Calculated properties

Crystal & Symmetry & Method & Result & expt. \\
\hline
rhombohedral Be₂SiO₄ & R3̄, #148 & DFT (r2SCAN) & shear modulus 104 GPa; modulus of elasticity in tension 264 GPa & shear modulus 98.9 GPa (phenacite, single crystal, 298 K, isotropic average) \\
Sc2Zr5O13 & R3 & DFT (r2SCAN) & shear modulus 100 GPa; modulus of elasticity in tension 259 GPa & - \\
orthorhombic Ba₄CaYW₄N₁₂ (010) surface & Cmmm, #65 & DFT (r2SCAN) & γ_surf 0.3 J m-2 & - \\
rhombohedral BiRh₁₅(BO₃)₁₆ & R3̄, #148 & B3LYP & ΔH_f -1.8 eV per atom & - \\